Calculated properties

crystal, symmetry, system, functional, remark, surface energy [J/m2]
moncheite (PtTe2), -, "(10-10) slab, 3.5 Å film", CHGNet 0.3.0 (machine-learned potential), -, 0.48
rock-salt PbTe, Fm-3m, "(001) surface, 9.7 Å film", DFT (PBE), doubtful: it includes the strain energy of another functional's geometry, 0.19
(11-20)-oriented wurtzite AlP surface, P6_3mc, 11.7 Å film, DFT (PBE), -, 0.82
(11-20)-oriented ordered PbS0.6Te0.4 surface, R-3m, 6.5 Å film, DFT (PBEsol), -, 0.56
(110)-oriented fluorite-type Al2Cu surface, -, 8.2 Å film, PBE+D3, doubtful: it includes the strain energy of another functional's geometry, 1.62
ZrTiO4, P2/c, "(001) surface, 10.3 Å film", PET-MAD-S 1.6 (machine-learned potential), -, 1.22
(110)-oriented rutile GeO2 surface, -, 15.9 Å film, DFT (PBEsol), doubtful: it includes the strain energy of another functional's geometry, 1.16
(11-20)-oriented CSi2 surface, P3m1, 4.8 Å film, Tersoff (force field), -, 1.59
(110)-oriented B2 MnNi surface, Pm-3m, 6.1 Å film, vdW-DF2, doubtful: it includes the strain energy of another functional's geometry, 1.59
(001)-oriented InNa surface, Fd-3m, 3.7 Å film, DFT-LDA, doubtful: it includes the strain energy of another functional's geometry, 0.49
Zr2AlC MAX phase, P63/mmc, "(11-20) surface, 6.6 Å film", DFT (PBEsol), -, 2.13
YSc2In2N5, C2/m, "(100) surface, 14.0 Å film", r2SCAN meta-GGA, -, 2.40
CuBS2, I-42d, "(110) surface, 5.3 Å film", DFT (PBE), -, 0.25
(11-20)-oriented CNNbTi surface, P3m1, 5.9 Å film, PET-OMAD-S (machine-learned potential), -, 2.47
ZrTi2N3, Immm, "(001) surface, 18.4 Å film", DFT (PBEsol), -, 3.08
(10-10)-oriented ordered Sc0.5In0.5N surface, R-3m, 3.7 Å film, WC, doubtful: it includes the strain energy of another functional's geometry, 1.84
(001)-oriented FeNi surface, Pmma, 12.9 Å film, DFT (PBEsol), -, 2.43
RuCo6, C2/m, "(100) surface, 7.8 Å film", DFT (PBEsol), -, 3.16
(010)-oriented ordered Hf0.5Ti0.5Si surface, Pmc2_1, 10.2 Å film, SevenNet-l3i5 (machine-learned potential), -, 2.12
(11-20)-oriented ClHK2 surface, R-3m, 8.6 Å film, PET-OMAD-S (machine-learned potential), -, 0.26
(001)-oriented AlCoRu surface, Cmcm, 4.2 Å film, PET-OMat-S (machine-learned potential), -, 1.73
(100)-oriented FeB-type HfSi surface, Pnma, 17.1 Å film, DFT (PBEsol), -, 2.71
(100)-oriented Ga3PSb2 surface, Imm2, 8.3 Å film, PET-OMat-S+D3(BJ) (machine-learned potential), -, 0.71
(110)-oriented ordered Hf0.5Zr0.5N surface, P4/mmm, 11.3 Å film, rVV10, doubtful: it includes the strain energy of another functional's geometry, 1.65
(110)-oriented AuPtTi2 surface, P4/mmm, 8.0 Å film, DFT (PBE), doubtful: it includes the strain energy of another functional's geometry, 1.55
(010)-oriented CdO6V2 surface, C2/m, 5.4 Å film, SevenNet-0 (machine-learned potential), -, 0.33
(110)-oriented MnZn surface, Pm-3m, 4.2 Å film, WC, doubtful: it includes the strain energy of another functional's geometry, 1.86
(100)-oriented Se2Sn3Te surface, Immm, 4.4 Å film, r2SCAN meta-GGA, -, 0.14
Li3Sb, Fm-3m, "(110) surface, 9.2 Å film", DFT (PBE), doubtful: it includes the strain energy of another functional's geometry, 0.53
PbSn4Se5, I4/mmm, "(100) surface, 6.5 Å film", MACE-MPA-0 (machine-learned potential), -, 0.41
(100)-oriented CoNi2PtSi4 surface, P2_1/m, 7.7 Å film, r2SCAN+rVV10, doubtful: it includes the strain energy of another functional's geometry, 2.05
(11-20)-oriented C2TaTi surface, R-3m, 7.8 Å film, PET-OMat-S (machine-learned potential), -, 3.27